compound; symmetry; case; method; remark; isotropic ²⁷Al HFCC [MHz]; axial part b of the aluminum-27 hyperfine interaction (A∥ = A_iso + 2b) [MHz]
wurtzite AlN; P63mc; Pt on Al's site, charge 0, spin 3/2, about C3v symmetry, nucleus: Al with 4 N at 1.87 to 1.89 Å, 3.1 Å from the atom with the most spin, mean of 3 alike; DD-PBE0 on HSE06 geometries; the isotropic part lacks core polarization; 0.78; 0.49